[HSE06] FrRb2At3 (P-3m1): calculated minimum direct band gap = 3.85 eV, calculated E_g (with SOC) = 2.94 eV, calculated minimum vertical band gap in the presence of SOC = 2.94 eV